Simulation summary

Sr2Mg3Zn2 (No. 12) by r2SCAN → superconducting gap Δ 0.076 meV, λ_L 52 nm, coherence length ξ 1100 nm, γ (with electron-phonon mass enhancement) 16 mJ/(K² mol of formula units), N(E_F) for both spins 0.69 per eV per atom, plasma energy ħω_p 4.6 eV
Sr2Pd3P3 (No. 71) by r2SCAN → superconducting gap Δ 0.028 meV, λ_L 74 nm, coherence length ξ 2900 nm, γ (with electron-phonon mass enhancement) 6.6 mJ/(K² mol of formula units), N(E_F) for both spins 0.25 per eV per atom, plasma energy ħω_p 3.1 eV
CaAu2Si2 (No. 139) by PBEsol with spin–orbit coupling → superconducting gap Δ 0.022 meV, λ_L 43 nm, coherence length ξ 6100 nm, γ (with electron-phonon mass enhancement) 4.4 mJ/(K² mol of formula units), N(E_F) for both spins 0.27 per eV per atom, plasma energy ħω_p 5.5 eV
NiIr8 (No. 139) by r2SCAN → superconducting gap Δ 0.14 meV, λ_L 39 nm, coherence length ξ 460 nm, γ (with electron-phonon mass enhancement) 32 mJ/(K² mol of formula units), N(E_F) for both spins 1.03 per eV per atom, plasma energy ħω_p 6.2 eV